According to DFT (r2SCAN), an O atom (bonded to 2 In and 1 Zn; 3.21 Å from the defect) at an O vacancy (charge 0; the missing O was bonded to 2 In and 1 Ga; nearest metals In at 1.5 Å, In at 2.0 Å, Ga at 2.1 Å, Ga at 3.2 Å and Zn at 3.4 Å) in amorphous In-Ga-Zn oxide (In:Ga:Zn = 2:1:2) (remark: such values missed their lab check; a learned potential made the glass) has a ¹⁷O quadrupolar coupling constant C_Q of 3.88 MHz and an electric-field-gradient (EFG) asymmetry η of 0.33.

According to harmonic transition-state theory on rev-vdW-DF2, the loss of one H atom from adsorbed CCH2CHCC to the Ir(100) surface, leaving CCHCHCC* and H* (remark: this method missed its lab check on barriers) has a log10 of the forward rate coefficient in s⁻¹ at 200 °C of 5.6, a log10 of the forward rate coefficient in s⁻¹ at 300 °C of 7.0, a log10 of the forward rate coefficient in s⁻¹ at 400 °C of 7.9 and a log10 of the reverse rate coefficient in s⁻¹ per surface site at 300 °C, for unit coverages of the reacting species of 4.3.

At the ωB97X-D3(BJ) level, the product adduct in the gas-phase ligand-exchange reaction of W(CH3)3Br2 with Al(CH3)3 to give W(CH3)4Br and Al(CH3)2Br (multiplicity: doublet) shows an entropy difference ΔS vs. free reactants (298 K, 1 bar) of -188.8 J/(mol K), a bond length d_Br–Al of the additional bond between the two reacting species of 2.42 Å, a Br-Al MBO (additional reactant–reactant bond) of 0.66, an overall charge on the first reactant's atoms by Hirshfeld (stockholder) partitioning of 0.10 e and a fragment spin population of reactant 1 of 0.97.

At the rev-vdW-DF2 level, an ordered monolayer of the phosphonic acid C12H11O3P (R-PO(OH)2 → RPO3H* + ½ H2, R = biphenyl-4-yl) on bare Al(111) surface (4.84 × 10¹⁴ molecules/cm², 2 per cell) (remark: not checked against measurements) shows a substrate work function before coating of 4.26 eV.